First-principles data

crystal; symmetry; case; theory; remark; result
SiCl₂F₂* → SiCl₂F* + F* on Ru/Si-terminated CsCl-type RuSi(110) with 12.3 F/nm² preadsorbed; -; 0.97 nm² cell; harmonic transition-state theory on optB88-vdW//rev-vdW-DF2; "the same calculation in rev-vdW-DF2 missed its lab check on clean surfaces' barriers; the surface itself rearranges; the layer rearranges into a lower form than its reference; the layer has a lower arrangement that the search missed; counts from the reactant's rearranged layer; may include a further rebuilding of the surface; only an estimate, as no saddle converged"; "lg(k_fwd/s⁻¹) at 200 °C -13.8; lg(k_fwd/s⁻¹) at 300 °C -9.5; lg(k_fwd/s⁻¹) at 400 °C -6.5"
wurtzite GaN; P63mc; Ge on Ga's site next to P on N's site, charge +1, Cs symmetry, local vibrational mode: the 2nd highest of 3, in a phonon gap; RPBE at r²SCAN's lattice; its lab check passed, but had no case like this; vibrational frequency in the harmonic approximation 464 cm-1
reaction Rh(Me-amd)(CO)2* → Rh(CO)2* + Me-amd* on Rh(111) precovered with 10.2 H per nm²; -; 1.57 nm² cell, Me-amd: N,N'-dimethylacetamidinate; rev-vdW-DF2; "the barrier may be far too high, as the path may not begin at the reactant's lowest pose; DFT didn't follow the whole path"; "Rh-N separation at the saddle point for the dissociating bond 2.07 angstrom; ν_imag of the transition state (magnitude, slab frozen) 52 cm-1; net Bader charge on the adsorbate in the activated complex -0.40 e; zero-point energy contribution to the forward activation barrier -0.02 eV"
α-quartz SiO2; P3221; Ge on Si's site next to interstitial Li, charge 0, spin 1/2, about C1 symmetry, nucleus: O with 1 Si at 1.60 Å and 1 Ge at 1.81 Å, 1.81 Å from the atom with the most spin; r²SCAN on HSE06 geometries; "this charge is never the stable one; in a test radical the isotropic part was over 25% off the all-electron value"; "¹⁷O isotropic hyperfine coupling constant -129 MHz; anisotropic part b of the ¹⁷O hyperfine interaction (A∥ = a_iso + 2b) -28.7 MHz"
monoclinic ZrO₂; -; C(O)-Mg(Zr), charge 0, at a 3-fold site of O, C1 symmetry, local vibrational mode: the only one, mainly a stretch of O-C; HSE06 at r²SCAN's lattice; its lab check passed, but had no case like this; vibrational frequency in the harmonic approximation 1298 cm-1
α-Al₂O₃; No. 167; Ge(Al)-Mg(Al), charge +1, spin 1/2, about C1 symmetry, nucleus: Al with 6 O at 1.79 to 2.22 Å, 2.22 Å from the atom with the most spin; DD-PBE0 on HSE06 geometries; HSE06, which gave the structure, may spread the hole too far; "aluminum-27 nuclear quadrupole coupling eQV_zz/h 5.16 MHz; Voronoi spin population of the atom 0.000 electrons"
a-InGaZnO (In:Ga:Zn = 5:1:3); -; "In atom (neighbours O at 2.10, 2.12, 2.20 and 2.22 Å; H at 1.83 Å; nearest metal In at 3.04 Å; 1.83 Å from the defect) at an O vacancy with one H 2.5 Å away (charge -1; as H on metal; the missing O was bonded to 3 In and 1 Zn; the metals nearest to the vacant site are In at 1.6 Å, In at 1.8 Å, Zn at 2.7 Å, In at 2.7 Å and In at 3.3 Å)"; r²SCAN; "such values missed their lab check, which had only other elements; a learned potential made the glass; metals trap two of the electrons, and in HSE06 such forms are almost never as stable as charge +1"; "¹¹⁵In NQCC (C_Q) 269 MHz; quadrupolar asymmetry parameter η_Q 0.62"
beta-Si3N4; P63/m; Al on Si's site next to Si on N's site, on the N site with 3 Si neighbours at a mean 1.73 Å, net spin 0 μB at charge +2 and 1 μB at charge +1; HISS; "it has rearranged away from the named sites; one charge is never the lowest (negative U); such values missed their lab check"; "E_rel (q = +2, from the q = +1 geometry) 1.85 eV; Huang-Rhys parameter for charge state +2, from the relaxed geometry of charge state +1 43; effective mode energy in charge state +2, one-dimensional +2/+1 configuration coordinate 40 meV; E_rel (q = +1, from the q = +2 geometry) 1.80 eV; Huang-Rhys parameter for charge state +1, from the relaxed geometry of charge state +2 54; effective mode energy in charge state +1, one-dimensional +2/+1 configuration coordinate 30 meV"